Calculated properties

At the PBE0 level, a (001)-oriented B1 scandium mononitride surface (6.8 Å thin film) shows a theoretical direct band gap of 1.909 eV. In experiments on bulk ScN (rock-salt, Fm-3m), the smallest direct gap is 2.1 eV.
At the rigid-ion Morse (force field) level, the (11-20) surface of MgZnO2 (P3m1) (4.9 Å film) shows a surface energy γ of 1.27 J/m².
At the BLYP level, CoCuSi4 (#166) shows a mean density of states in a window of roughly ±0.2 eV centred on EF of 0.271 states/eV per atom.
According to MACE-MPA-0 (machine-learned potential), Ta2V2C3N (#42) has a bulk modulus B0 of 291 GPa.